Compound & Case & Theory & Remark & Nuclear quadrupole coupling constant C_Q of ⁷¹Ga [MHz] & Quadrupolar asymmetry \\
\hline
amorphous InGaZnO₄ cooled from the melt at 3 K/ps & Ga atom (neighbours O at 1.82, 1.84 and 1.96 Å; H at 1.72 and 1.76 Å; nearest metal Zn at 2.89 Å; 1.66 Å from the defect) at an O vacancy holding two H (charge 0; as two H on metals; the missing O was bonded to 2 In, 1 Ga and 1 Zn; nearest metals Ga at 1.7 Å, Zn at 2.0 Å, In at 2.2 Å, In at 2.6 Å and Zn at 3.3 Å) & HSE06 on r2SCAN geometries & such values missed their lab check; a learned potential made the glass & -13.1 & 0.80 \\